{"compound": "PbO₂ (lead oxide)", "space_group": "P-1", "method": "PBEsol", "magnetic moment [μB per atom]": 0.00}
{"compound": "intermetallic LiNiCuIn", "space_group": "Pmmm", "method": "r2SCAN", "magnetic moment [μB per atom]": 0.00}
{"compound": "MgBeSi2As4", "space_group": "I-4", "method": "r2SCAN", "magnetic moment [μB per atom]": 0.00}
{"compound": "TaYLaLiO₆", "space_group": "Pc", "method": "r2SCAN", "magnetic moment [μB per atom]": 0.00}